Calculated properties

Formula & Symmetry & Method & E$_{vac}$ − E$_{VBM}$ [eV] \\
\hline
monoclinic tantalum niobium nitride TaNb$_{2}$N$_{5}$ (001) & C2/m & r2SCAN & 6.92 \\
rhombohedral barium iridium oxide Ba$_{3}$Ir$_{2}$O$_{9}$ (0001) & R$\bar{3}$m & r2SCAN & 4.24 \\